Computed values

crystal & system & method & remark & binding energy (positive if bound) relative to a free H atom and a free OH radical (charge 0 before and after) [eV] & binding energy (positive if bound) relative to a free H atom and a free OH radical (Fermi level at the VBM of Si0.75Ge0.25) [eV] & binding energy (positive if bound) relative to a free H atom and a free OH radical (Fermi level at mid-gap of Si0.75Ge0.25) [eV] & binding energy (positive if bound) relative to a free H atom and a free OH radical (Fermi level at the CBM of Si0.75Ge0.25) [eV] \\
\hline
O vacancy with added H and OH near the interface of HfO2/SiO2 on Si0.75Ge0.25(001) strained to Si & in a-SiO2, 0.1 Å from Si0.75Ge0.25/SiO2 interface 1 at the top Si0.75Ge0.25(001) surface & HISS & one site in one model; a lower structure may be missing; not checked against measurements & 6.15 & 6.15 & 6.15 & 6.15 \\